| Formula | System | Theory | Remark | Result |
|---|---|---|---|---|
| the aqueous cleavage of the Si-N bond of Si(OH)3-NH2 (a cluster model of silicon nitride) by F⁻ | 4 further explicit waters, etchant at 1 mol/L, associative path | ωB97M-V/SMD//B3LYP-D4 | this method missed its lab check | Int3 adduct free energy vs. free reactants (25 °C) 4.5 kJ/mol; ΔG‡ of TS4 (Si–N bond scission) measured from the separated reactants at 25 °C 10.6 kJ/mol; ΔGPC relative to isolated reactants (T = 25 °C) -28.6 kJ/mol |
| aqueous cleavage of the Si-N bond of Si(NHSiH3)3-NH2 (a cluster model of silicon nitride) by HO2⁻ (keeping its O-O bond) | 3 further explicit waters, etchant at 1 mol/L, associative path | ωB97M-V/C-PCM//B3LYP-D4 | this method missed its lab check | Int3 adduct free energy vs. free reactants (25 °C) 26.8 kJ/mol; ΔG‡ of TS4 (Si–N bond scission) measured from the separated reactants at 25 °C 30.2 kJ/mol; ΔGPC relative to isolated reactants (T = 25 °C) -22.1 kJ/mol |
| aqueous cleavage of the Sn-O bond of Sn(CH3)(OH)2-OSn(OH)2CH3 (a cluster model of a tin-oxo resist) by HF2⁻ with NH4⁺ | 3 further explicit waters, etchant at 1 mol/L, its parts already together, a path on which the metal first binds the new group | ωB97M-V/SMD//B3LYP-D4 | this method missed its lab check; includes the metal's uptake of water; the metal may hold too few waters; forms with a further bridge, which can be much lower, were left out | G_rel of intermediate 3 (bond intact, new non-H2O ligand on metal, zero at separated reactants, 25 °C) -44.9 kJ/mol; ΔG‡ of TS4 (Sn–O bond scission) measured from the separated reactants at 25 °C -24.4 kJ/mol; ΔGPC relative to isolated reactants (T = 25 °C) -38.9 kJ/mol |
| the aqueous cleavage of the Si-O bond of Si(OH)3-OTi(OH)3 (a cluster model of a silicate of Ti) by HF with H3O⁺ | 3 further explicit waters, etchant at 1 mol/L, its parts already together, associative path | ωB97M-V/SMD//B3LYP-D4 | this method missed its lab check; includes the metal's uptake of water; the metal may hold too few waters; forms with a further bridge, which can be much lower, were left out | Int3 adduct free energy vs. free reactants (25 °C) 17.3 kJ/mol; Gibbs free energy of TS4 (Si–O cleavage and H transfer) relative to the separated reactants at 25 °C 39.1 kJ/mol; ΔGPC relative to isolated reactants (T = 25 °C) 3.3 kJ/mol |
| cleavage of the Al–O bond of the aluminum silicate cluster model Al(OH)2(H2O)-OSi(OH)3 by HF2⁻ in water | 3 further explicit waters, etchant at 1 mol/L, a path on which the metal first binds the new group | DLPNO-CCSD(T)/CBS//B3LYP-D4 plus ωB97M-V/SMD solvation | this method missed its lab check; includes the metal's uptake of water; the metal may hold too few waters; forms with a further bridge, which can be much lower, were left out | G_rel of intermediate 3 (bond intact, new non-H2O ligand on metal, zero at separated reactants, 25 °C) -43.4 kJ/mol; ΔGPC relative to isolated reactants (T = 25 °C) -68.2 kJ/mol |
| Ge-Si bond breaking by F⁻(aq) in SiGe modeled as a Ge(SiH3)F2-SiH3 cluster | 3 further explicit waters, etchant at 1 mol/L, associative path | LC-ωPBE-D3(BJ)/SMD//B3LYP-D4 | this method missed its lab check | Gibbs free energy of intermediate 3 (bond cleaved, new group on the central atom) relative to the separated reactants at 25 °C 143.3 kJ/mol; ΔGPC relative to isolated reactants (T = 25 °C) -18.5 kJ/mol |
| silicon nitride wet-etch step in which water, aided by H3PO4, cleaves the Si-N bond of the model cluster Si(NH2)2(OH)-N(SiH3)2 in aqueous solution | 3 further explicit waters, etchant at 1 mol/L, associative path | PBE0-D3(BJ)/SMD//B3LYP-D4 | this method missed its lab check | Int3 adduct free energy vs. free reactants (25 °C) -49.4 kJ/mol; Gibbs free energy of the fourth intermediate (adduct) relative to the separated reactants at 25 °C -56.8 kJ/mol; G_rel of the 5th TS (Si-O bond scission, T = 25 °C, referenced to separated reactants) -16.8 kJ/mol; free energy of intermediate 5 (adduct) at 25 °C with respect to the separated reactants -51.6 kJ/mol; Gibbs energy of the sixth transition state relative to the separated reactants (Si-O forms, 25 °C) -10.5 kJ/mol; ΔG(INT6) vs. separated reactants (adduct, 25 °C) -23.2 kJ/mol |
| bond-cleaving attack of water, assisted by F⁻, on the Si–N bond of the Si3N4 cluster model Si(NH2)2F-NHSiH3 in the aqueous phase | 3 further explicit waters, etchant at 1 mol/L, associative path | ωB97M-V/C-PCM//B3LYP-D4 | this method missed its lab check | Int3 adduct free energy vs. free reactants (25 °C) 48.5 kJ/mol; ΔG‡ of TS4 (Si–N bond scission) measured from the separated reactants at 25 °C 51.2 kJ/mol; ΔGPC relative to isolated reactants (T = 25 °C) -35.1 kJ/mol |
| the aqueous cleavage of the Si-O bond of Si(OSiH3)2F-OSiH3 (a cluster model of SiO2) by F⁻ | 3 further explicit waters, etchant at 1 mol/L, associative path | r2SCAN-D4/SMD//B3LYP-D4 | this method missed its lab check | Int3 adduct free energy vs. free reactants (25 °C) 51.4 kJ/mol; ΔG‡ of TS4 (Si–O bond scission) measured from the separated reactants at 25 °C 54.1 kJ/mol; ΔGPC relative to isolated reactants (T = 25 °C) 12.4 kJ/mol |
| aqueous cleavage of the Si-N bond of Si(SiH3)(NH2)2-NHSiH3 (a cluster model of silicon-rich nitride) by water (helped by H3PO4) | 3 further explicit waters, etchant at 1 mol/L, associative path | r2SCAN-D4/SMD//B3LYP-D4 | this method missed its lab check | Int3 adduct free energy vs. free reactants (25 °C) -29.0 kJ/mol; Gibbs free energy of the fourth intermediate (adduct) relative to the separated reactants at 25 °C -35.8 kJ/mol; G_rel of the 5th TS (Si-N bond scission, T = 25 °C, referenced to separated reactants) -30.6 kJ/mol; ΔGPC relative to isolated reactants (T = 25 °C) -92.4 kJ/mol |
| reaction of NH2OH, via its O atom, with the SiO2 cluster model Si(OH)F2-OSiH3 that breaks the Si–O bond in aqueous solution | 3 further explicit waters, etchant at 1 mol/L, associative path | ωB97M-V/C-PCM//B3LYP-D4 | this method missed its lab check | Int3 adduct free energy vs. free reactants (25 °C) 52.6 kJ/mol; ΔG‡ of TS4 (Si–O bond scission) measured from the separated reactants at 25 °C 51.3 kJ/mol; ΔGPC relative to isolated reactants (T = 25 °C) 12.6 kJ/mol |
| silicon nitride wet-etch step in which water, aided by NH3, cleaves the Si-N bond of the model cluster Si(NHSiH3)2(OH)-NHSiH3 in aqueous solution | 3 further explicit waters, etchant at 1 mol/L, associative path | ωB97M-V/SMD//B3LYP-D4 | this method missed its lab check | Int3 adduct free energy vs. free reactants (25 °C) 37.8 kJ/mol; ΔGPC relative to isolated reactants (T = 25 °C) -10.2 kJ/mol |